| Crystal | Method | Remark | Result |
|---|---|---|---|
| tetragonal HfSiO$_{4}$(101) grown on tetragonal BAsO$_{4}$(100) | r²SCAN+rVV10 | - | work per unit area to separate the interface into two free surfaces 0.42 J m-2; shortest film–substrate distance 2.29 Å; interface dipole Δ 0.20 eV |
| LaNi gate on a-Al$_{2}$O$_{3}$ | r²SCAN | a learned potential made the glass; this method failed a lab check: effective work function on HfO₂ | effective work function of the metal on the dielectric 3.351 eV |